Q: What does RPA@r2SCAN give for YNiC2 (Amm2)?
A: The heat of formation is -0.42 eV/atom.

Q: What does r²SCAN give for Hg6SeSTe4 (C2)?
A: The calculated band gap E_g is 1.03 eV.